First-principles data

TaSeS (P3m1) by r2SCAN+D4 → DOS at the Fermi level 0.54 per eV per atom
Ir3PaB2 (P6/mmm) by r²SCAN → DOS at the Fermi level 0.24 per eV per atom
LaNiSi (P4/nmm) by r²SCAN → DOS at the Fermi level 0.66 per eV per atom